Relaxed structures from a DFT study of interstitial B at the 30° Shockley partial in Ge (Fd-3m)

They can include metastable forms and reference structures, such as a clean host or a free molecule. Learned potentials proposed many of the starting structures, and made any amorphous part.

The defect in the perfect supercell (BGe576, charge -3), relaxed in r2SCAN:
577
Lattice="20.8635 -19.6703 0 20.8635 19.6703 0 0 0 16.0607" pbc="T T T"
Ge 20.86 -17.215 -0.001
Ge 23.178 -16.395 0
Ge 16.238 -13.906 0.003
Ge 23.187 -13.934 -0.001
Ge 18.557 -13.098 0.001
Ge 11.592 -10.643 0
Ge 18.559 -10.644 -0.001
Ge 13.912 -9.828 0.001
Ge 20.878 -9.83 -0.002
Ge 13.914 -7.373 -0.002
Ge 9.267 -6.555 0
Ge 16.235 -6.558 -0.001
Ge 4.622 -3.283 -0.001
Ge 11.589 -3.285 -0.001
Ge 18.555 -3.285 -0.001
Ge 25.51 -0.819 -0.001
Ge 6.945 -0.014 -0.001
Ge 13.911 -0.015 -0.001
Ge 20.87 -0.005 0
Ge 27.824 0.011 0.003
Ge 41.714 -0.007 0
Ge 34.779 0.067 0.014
Ge 27.819 2.47 0.002
Ge 34.785 2.511 0.008
Ge 9.265 3.249 0
Ge 16.232 3.256 -0.001
Ge 23.183 3.278 0.001
Ge 30.129 3.312 0.009
Ge 37.103 3.314 0.005
Ge 9.264 5.7 -0.002
Ge 23.18 5.736 -0.002
Ge 30.13 5.764 0.003
Ge 11.585 6.495 0.008
Ge 25.496 6.561 0.001
Ge 32.453 6.573 0.003
Ge 11.589 8.935 0.006
Ge 13.94 9.644 0.025
Ge 27.81 9.845 0.001
Ge 27.81 12.3 -0.001
Ge 23.165 13.11 -0.001
Ge 32.417 -2.965 0.07
Ge 32.41 -0.57 0.083
Ge 33.634 -6.553 1.809
Ge 19.706 -16.386 2.008
Ge 19.712 -13.928 2.006
Ge 26.663 -13.939 2.004
Ge 15.072 -13.095 2.012
Ge 22.029 -13.11 2.007
Ge 22.037 -10.652 2.005
Ge 28.989 -10.659 1.994
Ge 15.075 -10.641 2.009
Ge 10.429 -9.826 2.009
Ge 17.395 -9.829 2.008
Ge 24.355 -9.832 2.003
Ge 10.43 -7.371 2.007
Ge 17.4 -7.374 2.005
Ge 24.382 -7.372 1.994
Ge 31.327 -7.37 1.959
Ge 12.751 -6.556 2.008
Ge 19.72 -6.558 2.005
Ge 26.712 -6.561 1.971
Ge 5.785 -4.098 2.005
Ge 12.752 -4.101 2.006
Ge 19.719 -4.103 2.004
Ge 26.68 -4.099 2.003
Ge 33.601 -4.06 1.964
Ge 8.106 -3.283 2.007
Ge 15.073 -3.286 2.007
Ge 22.036 -3.281 2.006
Ge 28.993 -3.267 1.998
Ge 35.92 -3.263 2.005
Ge 1.15 -0.825 2.005
Ge 8.109 -0.828 2.006
Ge 15.073 -0.831 2.006
Ge 22.032 -0.823 2.006
Ge 28.98 -0.801 2.016
Ge 35.93 -0.803 2.006
Ge 3.468 -0.004 2.007
Ge 10.429 -0.014 2.007
Ge 17.393 -0.014 2.007
Ge 24.348 0 2.008
Ge 38.247 0.01 2.006
Ge 10.431 2.439 2.007
Ge 17.392 2.442 2.007
Ge 3.475 2.454 2.006
Ge 24.344 2.459 2.008
Ge 38.253 2.469 2.007
Ge 12.752 3.248 2.011
Ge 5.793 3.273 2.006
Ge 19.706 3.271 2.008
Ge 26.658 3.287 2.012
Ge 33.612 3.312 2.02
Ge 12.755 5.699 2.014
Ge 19.703 5.73 2.006
Ge 26.656 5.745 2.009
Ge 33.616 5.764 2.014
Ge 15.081 6.494 2.027
Ge 8.117 6.55 2.002
Ge 22.018 6.555 2.007
Ge 28.97 6.577 2.014
Ge 22.014 9.014 2.004
Ge 28.971 9.031 2.009
Ge 10.443 9.834 1.995
Ge 17.377 9.822 2.003
Ge 24.331 9.836 2.007
Ge 17.322 12.285 1.969
Ge 24.328 12.294 2.005
Ge 19.654 13.104 1.988
Ge 26.646 13.117 2.007
Ge 19.682 15.565 1.999
Ge 22.002 16.386 2.003
Ge 31.252 0.132 2.09
Ge 31.271 2.561 2.054
Ge 15.087 8.937 2.051
Ge 13.883 12.316 3.934
Ge 20.863 -17.212 4.014
Ge 23.18 -16.392 4.015
Ge 16.231 -13.926 4.016
Ge 23.187 -13.934 4.013
Ge 18.55 -13.109 4.015
Ge 25.505 -13.114 4.012
Ge 18.556 -10.652 4.013
Ge 25.514 -10.655 4.009
Ge 11.592 -10.639 4.018
Ge 13.912 -9.826 4.018
Ge 20.875 -9.835 4.013
Ge 27.833 -9.836 4.005
Ge 13.916 -7.372 4.015
Ge 20.886 -7.378 4.009
Ge 27.844 -7.376 3.997
Ge 9.265 -6.554 4.016
Ge 16.238 -6.559 4.015
Ge 23.208 -6.559 4.005
Ge 30.165 -6.562 3.98
Ge 9.269 -4.099 4.013
Ge 16.237 -4.104 4.013
Ge 23.198 -4.101 4.012
Ge 30.149 -4.098 4.005
Ge 37.078 -4.104 4.007
Ge 4.622 -3.279 4.013
Ge 11.589 -3.285 4.015
Ge 18.557 -3.288 4.014
Ge 25.516 -3.281 4.013
Ge 32.463 -3.271 4.007
Ge 4.629 -0.822 4.013
Ge 11.592 -0.83 4.014
Ge 18.555 -0.832 4.013
Ge 25.505 -0.82 4.017
Ge 32.451 -0.802 4.022
Ge 39.401 -0.82 4.013
Ge 6.949 -0.004 4.014
Ge 13.912 -0.017 4.016
Ge 20.871 -0.006 4.016
Ge 27.818 0.01 4.023
Ge 34.77 0.012 4.018
Ge 41.719 0 4.015
Ge 13.914 2.437 4.017
Ge 6.954 2.453 4.012
Ge 20.867 2.453 4.014
Ge 27.816 2.471 4.022
Ge 34.772 2.47 4.018
Ge 16.236 3.247 4.025
Ge 9.273 3.271 4.012
Ge 23.183 3.278 4.016
Ge 37.09 3.286 4.017
Ge 9.277 5.73 4.009
Ge 16.237 5.697 4.03
Ge 23.179 5.737 4.015
Ge 30.123 5.787 4.036
Ge 11.595 6.549 4.01
Ge 18.543 6.55 4.015
Ge 25.495 6.562 4.018
Ge 32.452 6.577 4.023
Ge 11.6 9.009 4.002
Ge 18.539 9.011 4.012
Ge 25.493 9.02 4.014
Ge 13.911 9.847 4.009
Ge 20.853 9.833 4.014
Ge 27.808 9.849 4.016
Ge 20.831 12.293 4
Ge 27.806 12.303 4.015
Ge 16.205 13.104 4.005
Ge 23.154 13.113 4.008
Ge 23.166 15.57 4.01
Ge 18.53 16.39 4.012
Ge 30.115 3.343 4.054
Ge 19.703 -16.39 6.023
Ge 19.709 -13.932 6.021
Ge 26.665 -13.936 6.018
Ge 15.07 -13.107 6.024
Ge 22.027 -13.113 6.021
Ge 22.035 -10.656 6.019
Ge 28.988 -10.658 6.014
Ge 15.074 -10.65 6.022
Ge 10.428 -9.823 6.025
Ge 17.394 -9.834 6.022
Ge 24.354 -9.837 6.019
Ge 10.431 -7.369 6.022
Ge 17.402 -7.378 6.021
Ge 24.362 -7.378 6.016
Ge 31.311 -7.378 5.998
Ge 12.751 -6.556 6.023
Ge 19.725 -6.562 6.021
Ge 26.681 -6.561 6.012
Ge 33.629 -6.566 6.008
Ge 5.784 -4.095 6.02
Ge 12.753 -4.102 6.021
Ge 19.719 -4.106 6.02
Ge 26.675 -4.102 6.02
Ge 33.61 -4.101 6.021
Ge 8.105 -3.28 6.021
Ge 15.074 -3.289 6.022
Ge 22.037 -3.285 6.023
Ge 28.992 -3.281 6.02
Ge 35.926 -3.279 6.021
Ge 1.152 -0.821 6.021
Ge 8.11 -0.823 6.02
Ge 15.076 -0.836 6.02
Ge 22.03 -0.826 6.023
Ge 28.983 -0.821 6.024
Ge 35.926 -0.819 6.024
Ge 3.47 -0.001 6.022
Ge 10.43 -0.007 6.021
Ge 17.396 -0.022 6.024
Ge 24.346 -0.003 6.026
Ge 31.296 0.01 6.034
Ge 38.243 0.002 6.024
Ge 17.397 2.431 6.024
Ge 3.477 2.457 6.021
Ge 10.433 2.45 6.018
Ge 24.341 2.457 6.024
Ge 31.293 2.474 6.029
Ge 38.248 2.461 6.023
Ge 5.795 3.276 6.021
Ge 12.752 3.268 6.02
Ge 19.707 3.272 6.023
Ge 26.655 3.284 6.03
Ge 33.611 3.29 6.027
Ge 12.753 5.726 6.017
Ge 19.704 5.732 6.021
Ge 26.655 5.745 6.025
Ge 33.614 5.748 6.024
Ge 8.119 6.553 6.018
Ge 15.069 6.552 6.02
Ge 22.018 6.557 6.023
Ge 28.96 6.598 6.035
Ge 15.06 9.017 6.017
Ge 22.015 9.017 6.021
Ge 28.966 9.046 6.028
Ge 10.443 9.831 6.013
Ge 17.378 9.835 6.019
Ge 24.33 9.84 6.022
Ge 17.369 12.295 6.016
Ge 24.317 12.297 6.019
Ge 19.686 13.112 6.02
Ge 26.638 13.119 6.022
Ge 19.691 15.572 6.02
Ge 22.009 16.391 6.022
Ge 20.862 -17.212 8.029
Ge 23.18 -16.392 8.029
Ge 16.23 -13.929 8.03
Ge 23.187 -13.934 8.028
Ge 18.549 -13.111 8.03
Ge 25.505 -13.116 8.028
Ge 18.555 -10.654 8.028
Ge 25.513 -10.657 8.027
Ge 11.591 -10.644 8.029
Ge 13.911 -9.83 8.03
Ge 20.874 -9.836 8.029
Ge 27.832 -9.84 8.027
Ge 13.915 -7.375 8.028
Ge 20.888 -7.379 8.03
Ge 27.838 -7.38 8.024
Ge 9.265 -6.552 8.029
Ge 16.236 -6.56 8.029
Ge 23.211 -6.561 8.034
Ge 30.155 -6.565 8.011
Ge 9.268 -4.098 8.027
Ge 16.236 -4.105 8.028
Ge 23.199 -4.103 8.03
Ge 30.146 -4.104 8.03
Ge 37.078 -4.101 8.033
Ge 4.623 -3.278 8.03
Ge 11.589 -3.283 8.028
Ge 18.557 -3.291 8.03
Ge 25.518 -3.285 8.033
Ge 32.462 -3.282 8.041
Ge 4.63 -0.822 8.028
Ge 11.592 -0.828 8.025
Ge 18.556 -0.837 8.029
Ge 25.509 -0.824 8.031
Ge 32.452 -0.814 8.041
Ge 39.401 -0.82 8.031
Ge 6.949 -0.004 8.029
Ge 13.912 -0.016 8.025
Ge 20.87 -0.007 8.031
Ge 27.825 -0.005 8.036
Ge 34.769 0.006 8.034
Ge 41.719 0 8.031
Ge 13.915 2.439 8.021
Ge 6.955 2.453 8.027
Ge 20.867 2.452 8.029
Ge 27.82 2.459 8.032
Ge 34.771 2.465 8.032
Ge 9.273 3.271 8.027
Ge 16.233 3.259 8.023
Ge 23.181 3.278 8.031
Ge 30.126 3.312 8.024
Ge 37.089 3.284 8.032
Ge 9.278 5.728 8.024
Ge 16.23 5.716 8.02
Ge 23.179 5.737 8.029
Ge 30.128 5.765 8.026
Ge 11.595 6.547 8.025
Ge 18.541 6.554 8.028
Ge 25.493 6.564 8.031
Ge 32.452 6.571 8.031
Ge 11.597 9.007 8.024
Ge 18.536 9.015 8.027
Ge 25.492 9.022 8.029
Ge 13.912 9.832 8.033
Ge 20.852 9.836 8.029
Ge 27.805 9.855 8.035
Ge 20.834 12.295 8.037
Ge 27.806 12.308 8.029
Ge 16.212 13.109 8.033
Ge 23.157 13.113 8.034
Ge 23.168 15.571 8.029
Ge 18.532 16.391 8.031
Ge 13.895 12.298 8.063
Ge 19.703 -16.389 10.038
Ge 19.709 -13.931 10.037
Ge 26.663 -13.94 10.034
Ge 15.07 -13.102 10.038
Ge 22.027 -13.113 10.037
Ge 22.034 -10.655 10.035
Ge 28.99 -10.665 10.034
Ge 15.074 -10.647 10.036
Ge 10.428 -9.826 10.038
Ge 17.394 -9.833 10.037
Ge 24.353 -9.837 10.037
Ge 10.429 -7.371 10.035
Ge 17.398 -7.377 10.035
Ge 24.379 -7.379 10.043
Ge 31.313 -7.384 10.015
Ge 12.75 -6.557 10.036
Ge 19.719 -6.561 10.036
Ge 5.785 -4.095 10.037
Ge 12.752 -4.101 10.034
Ge 19.718 -4.105 10.037
Ge 26.68 -4.104 10.042
Ge 8.106 -3.282 10.036
Ge 15.072 -3.286 10.036
Ge 22.036 -3.283 10.038
Ge 35.923 -3.275 10.045
Ge 1.151 -0.823 10.037
Ge 8.11 -0.827 10.034
Ge 15.073 -0.831 10.034
Ge 22.032 -0.825 10.037
Ge 28.988 -0.826 10.044
Ge 35.926 -0.814 10.043
Ge 3.469 -0.003 10.037
Ge 10.429 -0.012 10.034
Ge 17.392 -0.016 10.034
Ge 24.348 -0.002 10.039
Ge 38.243 0.004 10.041
Ge 31.28 0.061 10.021
Ge 10.432 2.443 10.031
Ge 17.392 2.439 10.029
Ge 3.476 2.455 10.035
Ge 24.343 2.458 10.037
Ge 31.284 2.508 10.025
Ge 38.249 2.463 10.039
Ge 5.794 3.272 10.036
Ge 12.754 3.251 10.028
Ge 19.706 3.272 10.036
Ge 26.658 3.286 10.037
Ge 33.612 3.298 10.038
Ge 12.758 5.702 10.02
Ge 19.703 5.73 10.033
Ge 26.656 5.744 10.036
Ge 33.615 5.753 10.037
Ge 8.118 6.547 10.034
Ge 15.073 6.526 10.025
Ge 22.018 6.556 10.037
Ge 28.969 6.577 10.037
Ge 15.068 8.979 10.027
Ge 22.014 9.014 10.035
Ge 28.971 9.032 10.036
Ge 10.444 9.822 10.039
Ge 17.372 9.829 10.036
Ge 24.33 9.838 10.037
Ge 24.331 12.295 10.034
Ge 19.659 13.108 10.05
Ge 26.647 13.12 10.038
Ge 19.686 15.569 10.041
Ge 22.006 16.388 10.039
Ge 26.709 -6.566 10.055
Ge 33.628 -6.58 10.129
Ge 33.614 -4.111 10.054
Ge 29.001 -3.297 10.056
Ge 17.327 12.293 10.068
Ge 20.862 -17.212 12.044
Ge 23.18 -16.395 12.044
Ge 16.232 -13.919 12.044
Ge 23.186 -13.935 12.042
Ge 18.552 -13.105 12.045
Ge 25.504 -13.119 12.043
Ge 25.512 -10.658 12.042
Ge 11.592 -10.643 12.044
Ge 18.556 -10.649 12.044
Ge 13.912 -9.828 12.045
Ge 20.876 -9.833 12.045
Ge 27.832 -9.847 12.044
Ge 13.914 -7.373 12.043
Ge 20.882 -7.377 12.042
Ge 9.267 -6.555 12.045
Ge 16.235 -6.558 12.044
Ge 23.202 -6.558 12.043
Ge 9.269 -4.1 12.043
Ge 16.235 -4.103 12.043
Ge 23.198 -4.1 12.044
Ge 4.622 -3.28 12.046
Ge 11.589 -3.285 12.044
Ge 18.555 -3.285 12.044
Ge 25.517 -3.28 12.048
Ge 32.425 -3.167 11.991
Ge 4.627 -0.825 12.044
Ge 11.591 -0.83 12.041
Ge 18.553 -0.83 12.042
Ge 25.51 -0.82 12.045
Ge 32.43 -0.732 12.023
Ge 6.947 -0.011 12.043
Ge 13.911 -0.015 12.043
Ge 20.87 -0.005 12.045
Ge 27.824 0.011 12.044
Ge 34.77 0.026 12.049
Ge 41.717 -0.002 12.046
Ge 6.95 2.444 12.041
Ge 13.912 2.439 12.04
Ge 20.867 2.453 12.043
Ge 27.819 2.47 12.043
Ge 34.774 2.481 12.045
Ge 9.269 3.257 12.04
Ge 16.233 3.251 12.037
Ge 23.183 3.278 12.045
Ge 30.127 3.316 12.041
Ge 37.093 3.296 12.046
Ge 9.272 5.71 12.038
Ge 16.234 5.702 12.029
Ge 23.18 5.736 12.043
Ge 30.13 5.766 12.043
Ge 11.597 6.506 12.027
Ge 18.542 6.547 12.041
Ge 25.495 6.561 12.045
Ge 32.453 6.573 12.046
Ge 11.617 8.951 12.023
Ge 18.535 9.006 12.041
Ge 25.493 9.019 12.043
Ge 13.921 9.812 12.021
Ge 20.852 9.83 12.043
Ge 27.809 9.845 12.046
Ge 20.852 12.289 12.038
Ge 27.81 12.3 12.044
Ge 23.168 13.111 12.041
Ge 23.168 15.569 12.044
Ge 18.52 16.388 12.049
Ge 27.89 -7.384 12.068
Ge 30.244 -6.612 12.081
Ge 30.166 -4.127 12.069
Ge 37.064 -4.112 12.053
Ge 39.398 -0.818 12.05
Ge 16.127 13.09 12.084
Ge 13.789 12.254 12.245
Ge 26.643 -13.969 14.05
Ge 31.521 -7.626 13.971
Ge 24.37 -7.373 14.046
B 33.631 -7.252 14.028
Ge 15.073 -0.831 14.05
Ge 10.43 2.44 14.049
Ge 17.391 2.442 14.049
Ge 31.285 2.511 14.049
Ge 12.752 5.705 14.047
Ge 19.702 5.729 14.049
Ge 8.093 6.498 14.05
Ge 15.077 6.506 14.039
Ge 15.068 8.95 14.021
Ge 22.015 9.012 14.05
Ge 10.403 9.647 14.038
Ge 17.371 9.82 14.048
Ge 17.383 12.284 14.034
Ge 24.328 12.293 14.05
Ge 19.694 13.105 14.045
Ge 19.719 -16.368 14.053
Ge 19.719 -13.915 14.052
Ge 15.072 -13.099 14.054
Ge 22.036 -13.104 14.052
Ge 28.937 -10.729 14.053
Ge 15.074 -10.644 14.052
Ge 22.04 -10.648 14.051
Ge 10.429 -9.827 14.054
Ge 17.395 -9.83 14.053
Ge 24.358 -9.831 14.052
Ge 10.431 -7.372 14.051
Ge 17.399 -7.374 14.051
Ge 12.751 -6.556 14.052
Ge 19.719 -6.558 14.051
Ge 26.692 -6.563 14.055
Ge 5.786 -4.099 14.051
Ge 12.752 -4.101 14.05
Ge 19.718 -4.102 14.05
Ge 26.682 -4.102 14.051
Ge 33.592 -3.547 14.068
Ge 8.106 -3.284 14.052
Ge 15.072 -3.286 14.052
Ge 22.035 -3.281 14.053
Ge 28.993 -3.262 14.057
Ge 35.977 -3.176 14.053
Ge 1.147 -0.828 14.052
Ge 8.108 -0.828 14.05
Ge 22.032 -0.823 14.051
Ge 28.984 -0.802 14.051
Ge 35.959 -0.739 14.064
Ge 3.463 -0.011 14.053
Ge 10.428 -0.014 14.051
Ge 17.392 -0.013 14.051
Ge 24.348 0.001 14.054
Ge 31.284 0.067 14.056
Ge 38.269 0.055 14.057
Ge 3.465 2.443 14.052
Ge 24.344 2.459 14.052
Ge 38.268 2.502 14.055
Ge 5.781 3.251 14.051
Ge 12.75 3.253 14.05
Ge 19.706 3.271 14.052
Ge 26.66 3.286 14.054
Ge 33.614 3.304 14.055
Ge 26.657 5.744 14.052
Ge 33.615 5.758 14.053
Ge 22.018 6.554 14.052
Ge 28.97 6.576 14.055
Ge 28.971 9.03 14.053
Ge 24.331 9.836 14.052
Ge 26.646 13.115 14.053
Ge 19.686 15.563 14.051
Ge 22.003 16.385 14.053
Ge 33.023 -5.647 15.067
Ge 13.862 12.041 15.833
Ge 30.317 -6.547 15.94
Ge 27.927 -7.353 16.024
Ge 30.187 -4.056 16.048
Ge 16.135 13.056 15.996
Ge 25.505 -13.115 16.058
Ge 25.518 -10.653 16.058
Ge 27.832 -9.822 16.053
Ge 20.886 -7.374 16.057
Ge 23.206 -6.556 16.056
Ge 9.269 -4.1 16.058
Ge 16.235 -4.102 16.058
Ge 23.2 -4.098 16.058
Ge 37.045 -4.129 16.052
Ge 25.518 -3.278 16.058
Ge 4.626 -0.828 16.059
Ge 11.591 -0.83 16.058
Ge 18.554 -0.829 16.058
Ge 39.394 -0.828 16.058
Ge 6.947 2.44 16.059
Ge 13.912 2.439 16.058
Ge 20.867 2.453 16.059
Ge 16.231 5.71 16.059
Ge 18.542 6.546 16.059
Ge 18.535 9.004 16.053
Ge 25.494 9.019 16.059
Ge 20.851 9.83 16.058
Ge 20.847 12.289 16.056
Ge 23.168 15.567 16.058
Ge 18.507 16.372 16.055
